First-principles data

When Tl_Hg in ordered Cd0.75Hg0.25Se (#31) (1 out of 4) is calculated with HSE06 hybrid DFT (remark: doubtful: it includes the strain energy of another functional's geometry), the substitutional energy is 0.72 eV.
When H_O (site 2 of 2) in a sheet of MoO2Cl2 (1 out of 8) is calculated with DFT (PBEsol), the E_vac − E_CBM is 5.53 eV.
We ran r2SCAN+SOC on the Tl2ZnF4(100) surface (#139) (film 8.2 angstroms in thickness) and found that its E_vac − E_CBM is 2.42 eV.
We ran HSE06 hybrid DFT on S_O (next to 1 Mg, 2 Sn and 1 Zn) in MgZn3Sn2O8 (#12) (1 out of 16) and found that its calculated max. energy gap near E_F is 2.635 eV and its calculated ε(lowest unoccupied) − ε(highest occupied) is 2.635 eV.
We ran TASK on I_Se (site 1 of 2) in ordered MoS1.5Se0.5 (#160) (1 out of 6) (remark: doubtful: the moment doesn't fit the electron count, so bands are partly filled on this k-mesh) and found that its total magnetic moment per cell is 0.615 μ_B and its largest on-site spin moment is 0.133 μ_B.
When the CrCdO6I(11-20) surface (#149) (film 10.2 angstroms in thickness) is calculated with r2SCAN+rVV10 (remark: not the ground state), the largest on-site spin moment is 2.448 μ_B.
When the NiCuAl3(11-20) surface (#160) (film 6.9 angstroms in thickness) is calculated with DFT (PBEsol), the workfunction is 4.32 eV.
When Ta3MoW2Al2 (I4mm) is calculated with DFT (PBEsol), the mean atomic volume is 16.2 Å³ per atom.
When the SrCuNiF6(100) surface (#5) (film 10.8 angstroms in thickness) is calculated with r2SCAN meta-GGA, the VBM depth below vacuum is 6.61 eV.
When AgCuCdSiTe4 (#82) is calculated with r2SCAN+D4, the calculated max. energy gap near E_F is 0.665 eV and the calculated ε(lowest unoccupied) − ε(highest occupied) is 0.665 eV.
We ran r2SCAN+D3(BJ) on a substitutional vanadium impurity at the Ti site in perovskite Ti3AlC (1 out of 24) and found that its substitutional energy is 0.79 eV.
We ran DFT (PBEsol) on Ga_Co in MnRhCoSi (#216) (1 out of 8) and found that its DOS near E_F (about ±0.4 eV) is 0.443 states/eV per atom, its spin polarisation near the Fermi level is 10.64 %, its total magnetic moment per cell is 39.84 μ_B and its largest on-site spin moment is 3.322 μ_B.